Computed values

* amorphous Al2O3 with 7.2 OH per nm², reaction O-H* + HfCl4 → O-HfCl3* + HCl at a full inhibitor layer of ethanol (bound by EtOH + OH* → C2H5O* + H2O; 5.4 per nm²), less one molecule per cell,, 1.11 nm² cell: r2SCAN+rVV10 (remark: one patch of a glass that a learned potential made; the slab has a lower form) transition-state H–Cl distance (reacting atoms) 1.33 Å, transition-state Hf–O distance (reacting atoms) 2.07 Å, transition-state O–H distance (reacting atoms) 1.77 Å, transition-state Hf–Cl distance (reacting atoms) 2.85 Å
* clean (111) facet of Pt, reaction [C2H4O]H* + MoCl5 → [C2H4O]MoCl4* + HCl at a full inhibitor layer of ethanol (bound by EtOH → C2H5O* + ½ H2; 4.2 per nm²), 1.67 nm² of surface per supercell: r2SCAN+rVV10 (remark: the reference layer relaxed to a lower form) transition-state H–Cl distance (reacting atoms) 1.41 Å, transition-state Mo–O distance (reacting atoms) 1.97 Å, transition-state O–H distance (reacting atoms) 1.45 Å, transition-state Mo–Cl distance (reacting atoms) 2.65 Å
* Cu2O(100) with 5.6×10¹⁴ cm⁻² bridging OH (copper native oxide model), reaction O-H* + HfCl4 → O-HfCl3* + HCl at a full inhibitor layer of butanethiol (bound by BuSH + OH* → C4H9S* + H2O; 5.6 per nm²), less one molecule per cell,, 1.43 nm² of surface per supercell: r2SCAN+rVV10 transition-state H–Cl distance (reacting atoms) 1.31 Å, transition-state Hf–O distance (reacting atoms) 1.94 Å, transition-state O–H distance (reacting atoms) 1.90 Å, transition-state Hf–Cl distance (reacting atoms) 3.32 Å
* amorphous SiO2 with 4.1 OH per nm², reaction O-H* + MoCl5 → O-MoCl4* + HCl at a full inhibitor layer of trimethoxy(propyl)silane (bound by Si(nPr)(OMe)3 + H* → SiC5H13O2* + CH4O; 2.8 per nm²), 1.45 nm² cell: r2SCAN+rVV10 (remark: one patch of a glass that a learned potential made; the slab has a lower form) transition-state H–Cl distance (reacting atoms) 1.42 Å, transition-state Mo–O distance (reacting atoms) 2.09 Å, transition-state O–H distance (reacting atoms) 1.46 Å, transition-state Mo–Cl distance (reacting atoms) 2.56 Å
* a-Si3N4 surface bearing 4.3 NH2 groups and 4.3 NH groups per nm², reaction N-H* + HfCpCl3 → N-Hf(C5H5)Cl2* + HCl (HfCpCl3 = trichloro(cyclopentadienyl)hafnium) at a full inhibitor layer of acetic acid (bound by AcOH + NH2* → C2H3O2* + NH3; 4.3 per nm²), 1.16 nm² of surface per supercell: r2SCAN+rVV10 (remark: one patch of a glass that a learned potential made; the slab has a lower form) transition-state H–Cl distance (reacting atoms) 1.38 Å, transition-state Hf–N distance (reacting atoms) 2.13 Å, transition-state N–H distance (reacting atoms) 1.68 Å, transition-state Hf–Cl distance (reacting atoms) 3.55 Å
* clean (110) facet of W, reaction [C4H10O3Si]H* + MoCl5 → [C4H10O3Si]MoCl4* + HCl at a full inhibitor layer of butyltrihydroxysilane (bound by Si(nBu)(OH)3 → SiC4H11O3* + ½ H2; 5.4 per nm²), less one molecule per cell,, 1.48 nm² of surface per supercell: r2SCAN+rVV10 (remark: an unconfirmed saddle; the reference layer relaxed to a lower form) transition-state H–Cl distance (reacting atoms) 1.31 Å, transition-state Mo–O distance (reacting atoms) 2.11 Å, transition-state O–H distance (reacting atoms) 2.03 Å, transition-state Mo–Cl distance (reacting atoms) 2.55 Å
* non-crystalline HfO2 with 6.7 surface OH groups per square nanometer, reaction O-H* + HfCl4 → O-HfCl3* + HCl at a full inhibitor layer of iodoethane (bound by EtI → C2H5* + I*; 1.7 per nm²), less one molecule per cell,, 1.19 nm² of surface per supercell: r2SCAN+rVV10 (remark: one patch of a glass that a learned potential made) transition-state H–Cl distance (reacting atoms) 1.38 Å, transition-state Hf–O distance (reacting atoms) 2.01 Å, d(O–H)_TS, shortest of 3 reacting pairs 0.97 Å, reacting oxygen–hydrogen distance at the transition state, longest of 3 4.32 Å, transition-state Hf–Cl distance (reacting atoms) 2.90 Å
* non-crystalline TiO2 with 4.1 surface OH groups per square nanometer, reaction O-H* + MoO2Cl2 → O-MoO2Cl* + HCl at a full inhibitor layer of trimethoxy(propyl)silane (bound by Si(nPr)(OMe)3 + H* → SiC5H13O2* + CH4O; 2.0 per nm²), less one molecule per cell,, 1.46 nm² of surface per supercell: r2SCAN+rVV10 (remark: one patch of a glass that a learned potential made) transition-state H–Cl distance (reacting atoms) 1.44 Å, transition-state Mo–O distance (reacting atoms) 2.17 Å, transition-state O–H distance (reacting atoms) 1.34 Å, transition-state Mo–Cl distance (reacting atoms) 3.00 Å
* W native oxide, modeled as a-WO3 with 4.1 OH/nm², reaction O-H* + HfCl4 → O-HfCl3* + HCl at a full inhibitor layer of bis(dimethylamino)dimethylsilane (bound by SiMe2(NMe2)2 + 2 H* → SiC4H13N* + C2H7N; 2.0 per nm²), less one molecule per cell,, 1.46 nm² of surface per supercell: r2SCAN+rVV10 (remark: an unconfirmed saddle; one patch of a glass that a learned potential made) transition-state H–Cl distance (reacting atoms) 1.54 Å, transition-state Hf–O distance (reacting atoms) 2.08 Å, transition-state O–H distance (reacting atoms) 1.21 Å, transition-state Hf–Cl distance (reacting atoms) 2.93 Å
* hydroxylated monoclinic ZrO2(-111), with 4.5 bridging OH per nm², reaction [C4H10O3P]H* + HfCl4 → [C4H10O3P]HfCl3* + HCl at a full inhibitor layer of butylphosphonic acid (bound by BuPO3H2 + OH* → PC4H10O3* + H2O; 4.5 per nm²), less one molecule per cell,, 1.33 nm² cell: r2SCAN+rVV10 (remark: an unconfirmed saddle; the reference layer relaxed to a lower form) transition-state H–Cl distance (reacting atoms) 1.43 Å, transition-state Hf–O distance (reacting atoms) 2.09 Å, transition-state O–H distance (reacting atoms) 1.40 Å, transition-state Hf–Cl distance (reacting atoms) 2.61 Å